Relaxed structures from a DFT study of Cr on Si's site at the Lomer edge dislocation in Si (Fd-3m)

They can include metastable forms and reference structures, such as a clean host or a free molecule. Learned potentials proposed many of the starting structures, and made any amorphous part.

The defect in the dipole's cell (CrSi559, net moment 2 μB), relaxed in r2SCAN:
560
Lattice="19.118 -19.3038 -1.9265 19.1181 19.3038 1.9234 0 0 15.3992" pbc="T T T"
Si 19.192 -17.25 -0.002
Si 21.209 -15.867 -0.002
Si 17.381 -15.846 -0.001
Si 15.875 -11.691 -0.007
Si 19.616 -11.742 -0.005
Si 23.462 -11.732 -0.004
Si 12.085 -11.587 -0.018
Si 25.444 -10.368 -0.004
Si 10.184 -10.284 0
Si 14.018 -10.322 -0.016
Si 17.768 -10.326 -0.006
Si 21.543 -10.346 -0.004
Si 8.272 -6.47 -0.002
Si 12.113 -6.472 -0.003
Si 15.819 -6.317 -0.006
Si 19.531 -6.193 -0.003
Si 23.402 -6.156 -0.004
Si 27.352 -6.03 -0.003
Si 31.274 -6.036 -0.003
Si 10.193 -5.237 -0.002
Si 6.49 -5.02 -0.001
Si 13.896 -5.023 -0.003
Si 17.574 -4.821 -0.005
Si 21.397 -4.802 -0.004
Si 25.296 -4.725 -0.007
Si 33.338 -4.746 -0.002
Si 29.314 -4.567 -0.004
Si 9.004 -1.24 -0.001
Si 11.388 -1.242 -0.001
Si 5.407 -0.762 -0.001
Si 14.986 -0.763 -0.003
Si 1.534 -0.707 -0.001
Si 18.864 -0.705 -0.004
Si 35.899 -0.668 -0.004
Si 22.749 -0.648 -0.01
Si 31.971 -0.582 0.02
Si 26.714 -0.45 -0.038
Si 18.845 -18.593 1.924
Si 17.573 -14.487 1.923
Si 21.39 -14.495 1.922
Si 19.526 -13.106 1.923
Si 23.391 -13.134 1.922
Si 15.82 -12.994 1.925
Si 10.193 -9.006 1.926
Si 14.034 -9.026 1.911
Si 17.775 -8.987 1.92
Si 21.548 -8.952 1.92
Si 25.447 -8.931 1.921
Si 29.311 -8.927 1.922
Si 8.259 -7.743 1.924
Si 12.124 -7.744 1.924
Si 15.88 -7.635 1.916
Si 19.622 -7.563 1.92
Si 23.468 -7.564 1.919
Si 27.375 -7.48 1.921
Si 10.195 -3.991 1.923
Si 6.583 -3.718 1.923
Si 13.808 -3.72 1.922
Si 17.391 -3.463 1.921
Si 21.227 -3.426 1.918
Si 33.472 -3.358 1.93
Si 25.187 -3.308 1.905
Si 29.317 -3.106 1.922
Si 8.507 -2.475 1.923
Si 11.884 -2.477 1.923
Si 4.985 -2.096 1.924
Si 15.406 -2.098 1.922
Si 19.203 -2.053 1.92
Si 23.07 -2.006 1.915
Si 35.567 -2.022 1.923
Si 31.576 -1.924 1.938
Si 27.086 -1.84 1.894
Si 7.936 1.897 1.924
Si 12.451 1.895 1.923
Si 3.933 2.023 1.924
Si 16.457 2.021 1.923
Si 20.318 2.054 1.923
Si 24.12 2.106 1.922
Si 34.516 2.093 1.923
Si 27.621 2.461 1.924
Si 31.002 2.477 1.939
Si 10.193 3.111 1.923
Si 6.039 3.344 1.924
Si 14.348 3.341 1.924
Si 18.298 3.435 1.923
Si 22.127 3.461 1.923
Si 25.713 3.734 1.918
Si 32.92 3.716 1.928
Si 8.254 7.484 1.923
Si 12.13 7.482 1.923
Si 16.04 7.567 1.923
Si 19.883 7.56 1.922
Si 23.611 7.627 1.924
Si 27.372 7.765 1.937
Si 10.192 8.926 1.923
Si 14.058 8.932 1.923
Si 17.958 8.953 1.923
Si 21.723 8.987 1.924
Si 25.447 9.021 1.927
Si 23.679 12.998 1.922
Si 16.112 13.132 1.924
Si 19.975 13.11 1.924
Si 18.11 14.497 1.924
Si 21.926 14.49 1.923
Si 29.302 3.976 1.992
Si 19.195 -17.249 3.848
Si 21.211 -15.865 3.848
Si 17.385 -15.843 3.848
Si 15.89 -11.679 3.849
Si 19.625 -11.737 3.849
Si 23.466 -11.731 3.847
Si 12.123 -11.55 3.849
Si 25.446 -10.366 3.847
Si 10.19 -10.288 3.849
Si 14.046 -10.292 3.849
Si 17.779 -10.318 3.849
Si 21.55 -10.34 3.848
Si 8.273 -6.468 3.849
Si 12.117 -6.469 3.848
Si 15.817 -6.323 3.847
Si 19.531 -6.194 3.845
Si 23.403 -6.154 3.84
Si 27.351 -6.032 3.846
Si 31.275 -6.038 3.847
Si 10.194 -5.236 3.849
Si 6.49 -5.018 3.849
Si 13.899 -5.021 3.848
Si 17.572 -4.824 3.846
Si 21.397 -4.801 3.844
Si 25.298 -4.72 3.834
Si 29.313 -4.572 3.845
Si 9.004 -1.242 3.849
Si 11.386 -1.244 3.849
Si 5.409 -0.763 3.849
Si 14.979 -0.766 3.848
Si 1.537 -0.708 3.849
Si 18.851 -0.712 3.848
Si 22.728 -0.663 3.847
Si 35.901 -0.668 3.847
Si 31.961 -0.553 3.849
Si 7.544 0.546 3.849
Si 12.844 0.545 3.849
Si 3.601 0.669 3.849
Si 16.788 0.667 3.848
Si 20.661 0.709 3.848
Si 24.535 0.77 3.847
Si 34.091 0.762 3.849
Si 10.193 4.572 3.849
Si 6.166 4.742 3.849
Si 14.22 4.739 3.849
Si 18.115 4.806 3.848
Si 21.93 4.816 3.847
Si 25.605 5.026 3.846
Si 33.012 5.024 3.849
Si 8.229 6.036 3.849
Si 12.156 6.034 3.849
Si 16.112 6.165 3.848
Si 19.979 6.194 3.848
Si 23.679 6.314 3.848
Si 31.226 6.47 3.85
Si 17.957 10.344 3.848
Si 21.722 10.323 3.848
Si 14.057 10.367 3.848
Si 16.039 11.73 3.848
Si 19.877 11.742 3.849
Si 23.608 11.69 3.849
Si 12.131 11.819 3.848
Si 22.115 15.847 3.847
Si 18.29 15.868 3.848
Si 20.306 17.253 3.847
Si 33.342 -4.753 3.852
Si 26.666 -0.548 3.851
Si 28.117 1.238 3.852
Si 30.499 1.233 3.852
Si 29.303 5.248 3.88
Si 27.382 6.479 3.853
Si 25.451 10.304 3.85
Si 18.845 -18.593 5.773
Si 17.573 -14.487 5.773
Si 21.39 -14.495 5.773
Si 19.526 -13.106 5.773
Si 23.391 -13.134 5.772
Si 15.82 -12.994 5.772
Si 10.194 -9.005 5.772
Si 14.035 -9.024 5.785
Si 17.778 -8.984 5.776
Si 21.553 -8.946 5.773
Si 25.447 -8.93 5.773
Si 29.31 -8.926 5.772
Si 8.26 -7.743 5.774
Si 12.125 -7.743 5.774
Si 15.882 -7.633 5.78
Si 19.624 -7.559 5.775
Si 23.474 -7.553 5.773
Si 27.374 -7.479 5.773
Si 10.194 -3.991 5.774
Si 6.583 -3.718 5.774
Si 13.806 -3.722 5.774
Si 17.387 -3.466 5.773
Si 21.218 -3.434 5.772
Si 25.164 -3.342 5.772
Si 33.465 -3.349 5.772
Si 29.313 -3.115 5.772
Si 8.506 -2.475 5.774
Si 11.883 -2.478 5.774
Si 4.985 -2.096 5.775
Si 15.403 -2.099 5.774
Si 19.197 -2.057 5.773
Si 23.059 -2.017 5.772
Si 35.567 -2.023 5.772
Si 27.059 -1.902 5.772
Si 31.569 -1.903 5.772
Si 7.937 1.897 5.774
Si 12.45 1.895 5.774
Si 3.935 2.023 5.774
Si 16.453 2.021 5.773
Si 20.311 2.053 5.773
Si 24.108 2.1 5.773
Si 34.517 2.098 5.772
Si 27.616 2.476 5.772
Si 30.999 2.469 5.772
Si 10.193 3.111 5.774
Si 6.041 3.344 5.774
Si 14.345 3.341 5.774
Si 18.294 3.436 5.773
Si 22.12 3.46 5.773
Si 25.7 3.727 5.773
Si 32.917 3.718 5.772
Si 29.308 3.98 5.773
Si 8.255 7.485 5.774
Si 12.13 7.482 5.774
Si 16.038 7.568 5.774
Si 19.881 7.561 5.773
Si 23.611 7.626 5.773
Si 27.373 7.758 5.773
Si 10.193 8.927 5.774
Si 14.057 8.932 5.774
Si 17.957 8.953 5.773
Si 21.722 8.987 5.773
Si 25.449 9.019 5.773
Si 23.678 13.002 5.773
Si 16.115 13.128 5.776
Si 19.975 13.11 5.773
Si 18.111 14.497 5.773
Si 21.925 14.493 5.773
Si 19.192 -17.25 7.698
Si 21.209 -15.866 7.697
Si 17.381 -15.846 7.697
Si 15.877 -11.689 7.703
Si 19.618 -11.74 7.699
Si 23.462 -11.731 7.698
Si 12.087 -11.586 7.714
Si 25.444 -10.367 7.698
Si 10.185 -10.284 7.698
Si 14.02 -10.321 7.712
Si 17.769 -10.324 7.701
Si 21.545 -10.343 7.698
Si 8.272 -6.47 7.701
Si 12.114 -6.471 7.701
Si 15.82 -6.316 7.704
Si 19.532 -6.191 7.701
Si 23.404 -6.153 7.705
Si 27.351 -6.031 7.699
Si 31.274 -6.037 7.698
Si 10.193 -5.236 7.7
Si 6.49 -5.019 7.7
Si 13.897 -5.022 7.7
Si 17.575 -4.82 7.702
Si 21.398 -4.799 7.702
Si 33.342 -4.752 7.693
Si 25.299 -4.72 7.71
Si 29.313 -4.571 7.699
Si 9.004 -1.241 7.699
Si 11.386 -1.243 7.699
Si 5.409 -0.763 7.7
Si 14.98 -0.765 7.698
Si 1.537 -0.708 7.7
Si 18.852 -0.711 7.698
Si 22.728 -0.663 7.699
Si 35.901 -0.668 7.696
Si 31.961 -0.553 7.695
Si 26.666 -0.548 7.694
Si 7.544 0.547 7.699
Si 12.844 0.545 7.699
Si 3.601 0.67 7.699
Si 16.788 0.668 7.698
Si 20.661 0.71 7.698
Si 24.536 0.77 7.699
Si 34.091 0.762 7.694
Si 28.117 1.238 7.692
Si 30.5 1.233 7.692
Si 10.193 4.572 7.699
Si 6.166 4.742 7.699
Si 14.22 4.739 7.699
Si 18.115 4.806 7.699
Si 21.93 4.816 7.699
Si 25.605 5.026 7.699
Si 33.011 5.024 7.695
Si 29.303 5.248 7.666
Si 8.229 6.036 7.699
Si 12.156 6.034 7.699
Si 16.112 6.165 7.699
Si 19.979 6.194 7.698
Si 23.679 6.314 7.697
Si 27.382 6.479 7.693
Si 31.226 6.47 7.694
Si 17.959 10.341 7.699
Si 21.722 10.323 7.697
Si 25.451 10.304 7.696
Si 14.058 10.366 7.699
Si 16.042 11.725 7.699
Si 19.877 11.743 7.698
Si 23.608 11.69 7.697
Si 12.13 11.819 7.699
Si 22.115 15.847 7.699
Si 18.29 15.867 7.698
Si 20.306 17.253 7.698
Si 18.84 -18.595 9.622
Si 17.549 -14.493 9.626
Si 21.378 -14.496 9.623
Si 19.509 -13.111 9.624
Si 23.384 -13.136 9.623
Si 15.792 -13.003 9.63
Si 10.189 -9.012 9.627
Si 14.03 -9.028 9.631
Si 17.775 -8.985 9.624
Si 21.548 -8.952 9.624
Si 25.446 -8.931 9.623
Si 29.31 -8.926 9.623
Si 8.258 -7.745 9.626
Si 12.119 -7.747 9.625
Si 15.878 -7.636 9.628
Si 19.622 -7.562 9.624
Si 23.468 -7.563 9.625
Si 27.374 -7.48 9.623
Si 10.194 -3.99 9.624
Si 6.583 -3.717 9.624
Si 13.807 -3.719 9.625
Si 17.393 -3.459 9.625
Si 21.227 -3.425 9.627
Si 33.472 -3.359 9.615
Si 25.188 -3.307 9.639
Si 29.317 -3.105 9.622
Si 8.506 -2.474 9.624
Si 11.884 -2.476 9.625
Si 4.984 -2.096 9.625
Si 15.406 -2.097 9.624
Si 19.204 -2.051 9.626
Si 23.07 -2.005 9.631
Si 35.567 -2.022 9.62
Si 31.576 -1.924 9.606
Si 7.936 1.897 9.624
Si 12.451 1.895 9.624
Si 3.933 2.023 9.624
Si 16.457 2.021 9.624
Si 20.318 2.054 9.623
Si 24.12 2.106 9.624
Si 34.516 2.093 9.62
Si 27.621 2.461 9.62
Si 31.002 2.477 9.605
Si 10.193 3.111 9.624
Si 6.039 3.344 9.624
Si 14.348 3.341 9.624
Si 18.299 3.436 9.624
Si 22.127 3.461 9.624
Si 25.713 3.733 9.628
Si 32.92 3.716 9.615
Si 29.302 3.976 9.555
Si 8.253 7.484 9.624
Si 12.13 7.482 9.624
Si 16.04 7.567 9.625
Si 19.884 7.56 9.625
Si 23.611 7.627 9.622
Si 27.373 7.764 9.609
Si 10.192 8.927 9.624
Si 14.058 8.931 9.624
Si 17.959 8.952 9.625
Si 21.723 8.987 9.622
Si 25.448 9.021 9.619
Si 23.679 12.999 9.624
Si 16.115 13.128 9.621
Si 19.975 13.11 9.623
Si 18.111 14.497 9.623
Si 21.926 14.491 9.624
Si 27.086 -1.84 9.651
Si 19.159 -17.248 11.547
Si 17.331 -15.853 11.547
Si 21.188 -15.868 11.547
Si 15.879 -11.686 11.548
Si 19.616 -11.743 11.548
Si 23.461 -11.732 11.547
Si 12.085 -11.608 11.548
Si 25.444 -10.368 11.547
Si 14.016 -10.33 11.548
Si 17.771 -10.323 11.548
Si 21.543 -10.346 11.547
Si 8.271 -6.469 11.549
Si 12.112 -6.47 11.548
Si 15.82 -6.316 11.548
Si 19.531 -6.193 11.548
Si 23.402 -6.156 11.548
Si 27.352 -6.03 11.548
Si 31.274 -6.036 11.547
Si 10.192 -5.236 11.549
Si 6.489 -5.019 11.549
Si 13.896 -5.022 11.548
Si 17.575 -4.82 11.548
Si 21.397 -4.802 11.548
Si 33.338 -4.746 11.547
Si 29.314 -4.567 11.548
Si 9.004 -1.24 11.549
Si 11.387 -1.241 11.549
Si 5.407 -0.762 11.55
Si 14.985 -0.762 11.549
Si 35.899 -0.668 11.547
Si 31.971 -0.583 11.524
Si 7.543 0.547 11.549
Si 12.848 0.545 11.549
Si 3.598 0.669 11.549
Si 16.797 0.668 11.548
Si 20.68 0.713 11.549
Si 34.078 0.749 11.537
Si 30.502 1.185 11.481
Si 10.192 4.573 11.549
Si 6.161 4.742 11.549
Si 14.222 4.739 11.549
Si 32.968 5.014 11.543
Si 29.166 5.133 11.499
Si 8.226 6.036 11.549
Si 12.156 6.034 11.549
Si 16.114 6.164 11.55
Si 23.671 6.317 11.547
Si 27.35 6.494 11.532
Si 17.956 10.344 11.549
Si 21.722 10.323 11.547
Si 25.452 10.297 11.548
Si 14.057 10.367 11.549
Si 16.038 11.73 11.549
Si 19.877 11.743 11.548
Si 23.61 11.685 11.548
Si 12.13 11.819 11.549
Si 22.116 15.847 11.549
Si 18.291 15.868 11.548
Si 20.306 17.253 11.548
Si 25.296 -4.725 11.551
Si 1.535 -0.708 11.55
Si 18.864 -0.704 11.551
Si 22.749 -0.647 11.556
Si 26.714 -0.45 11.583
Si 24.564 0.786 11.556
Si 28.152 1.387 11.631
Si 18.119 4.805 11.55
Si 21.935 4.815 11.551
Si 25.593 5.03 11.558
Si 19.981 6.192 11.551
Si 31.124 6.399 11.551
Si 18.84 -18.595 13.473
Si 17.548 -14.494 13.469
Si 21.377 -14.497 13.471
Si 19.508 -13.112 13.471
Si 23.384 -13.136 13.471
Si 15.791 -13.004 13.465
Si 10.189 -9.012 13.47
Si 14.03 -9.029 13.465
Si 17.775 -8.986 13.472
Si 21.548 -8.952 13.471
Si 25.447 -8.931 13.472
Si 29.311 -8.926 13.472
Si 8.258 -7.745 13.472
Si 12.119 -7.748 13.471
Si 15.878 -7.637 13.469
Si 19.622 -7.562 13.472
Si 23.469 -7.563 13.471
Si 27.375 -7.48 13.472
Si 10.194 -3.99 13.473
Si 6.583 -3.718 13.474
Si 13.806 -3.72 13.473
Si 17.392 -3.461 13.472
Si 21.224 -3.429 13.472
Si 25.178 -3.319 13.472
Si 33.462 -3.347 13.472
Si 29.312 -3.102 13.472
Si 8.506 -2.474 13.473
Si 11.884 -2.476 13.473
Si 4.984 -2.096 13.474
Si 15.405 -2.098 13.472
Si 19.203 -2.054 13.472
Si 23.067 -2.013 13.472
Si 35.566 -2.024 13.471
Si 27.07 -1.859 13.472
Si 31.566 -1.901 13.472
Si 7.933 1.898 13.473
Si 12.462 1.896 13.473
Si 3.92 2.024 13.474
Si 16.487 2.025 13.473
Si 20.396 2.068 13.473
Si 34.434 2.083 13.471
Si 24.299 2.155 13.473
Si 30.961 2.279 13.47
Si 28.198 2.96 13.472
Si 10.196 3.112 13.473
Si 6.033 3.344 13.473
Si 14.363 3.342 13.474
Si 18.341 3.436 13.473
Si 22.233 3.471 13.473
Si 32.818 3.707 13.471
Si 25.967 3.759 13.472
Cr 30.171 4.45 13.476
Si 8.253 7.484 13.474
Si 12.13 7.482 13.474
Si 16.038 7.568 13.474
Si 19.881 7.562 13.473
Si 23.607 7.627 13.472
Si 27.374 7.743 13.472
Si 10.192 8.926 13.474
Si 14.057 8.932 13.474
Si 17.956 8.954 13.473
Si 21.72 8.989 13.473
Si 25.453 9.011 13.472
Si 29.301 9.004 13.472
Si 23.679 12.998 13.472
Si 16.112 13.132 13.474
Si 19.975 13.109 13.473
Si 18.111 14.497 13.473
Si 21.925 14.49 13.473
Si 28.152 1.387 15.312
Si 7.543 0.547 15.398
Si 12.848 0.545 15.398
Si 3.598 0.669 15.399
Si 16.797 0.668 15.397
Si 20.68 0.713 15.396
Si 34.078 0.749 15.406
Si 24.564 0.785 15.39
Si 10.192 4.573 15.398
Si 6.161 4.742 15.398
Si 14.222 4.739 15.398
Si 18.119 4.805 15.396
Si 21.935 4.815 15.395
Si 25.592 5.03 15.386
Si 32.967 5.013 15.399
Si 29.162 5.135 15.449
Si 8.226 6.035 15.398
Si 12.156 6.033 15.398
Si 16.114 6.164 15.397
Si 19.981 6.192 15.396
Si 23.67 6.317 15.397
Si 31.123 6.398 15.391
Si 27.347 6.497 15.413
Si 17.957 10.344 15.398
Si 21.722 10.323 15.398
Si 25.453 10.297 15.396
Si 14.057 10.368 15.398
Si 16.038 11.73 15.398
Si 19.877 11.743 15.398
Si 23.61 11.685 15.397
Si 12.13 11.82 15.398
Si 22.115 15.846 15.398
Si 18.29 15.867 15.398
Si 20.305 17.251 15.397
Si 30.503 1.187 15.461
